Al2BAs3 [I-4m2], (001)-plane biaxial strain: +1.5%, cell clamped out of plane | LDA+SOC | calculated VBM–CBM gap: 0.7 eV
wurtzite gallium(III) nitride [P6_3mc], (11-20)-plane biaxial strain: +2% | GLLB-SC | calculated VBM–CBM gap: 2.8 eV; vs lab value: unstrained GaN (wurtzite, P63mc): band gap = 3.42 eV (300 K)
Ge2Si2C [R3m] | r²SCAN | calculated VBM–CBM gap: 0.0 eV
TiCu2Ga [P4/mmm] | HSE06 | calculated VBM–CBM gap: 0.0 eV
ZrCr5Ga2 [P-4m2] | HSE06 | calculated VBM–CBM gap: 0.0 eV
Cd2HgZnSeS3 [Pmm2] | optB88-vdW | calculated VBM–CBM gap: 0.5 eV
CaS3 [Aea2] | HSE06 | calculated VBM–CBM gap: 1.9 eV
Ba2Ga4SeS3Te4 [Pm] | HSE06 | calculated VBM–CBM gap: 2.1 eV